DFT results

decomposition of adsorbed cyclo[C(CH2CH3)(SiCl2)CHCHCHCH] to surface-bound ethylcyclopentadienyl and SiCl2 on the ruthenium/silicon-terminated (110) face of CsCl-structured RuSi | rev-vdW-DF2 | C-Si distance in the transition state (breaking bond): 2.92 Å | magnitude of the transition state's imaginary frequency (rigid slab): 127 cm-1 | net Bader charge on the adsorbate in the transition state: -0.12 e | zero-point correction to the forward barrier: -0.05 eV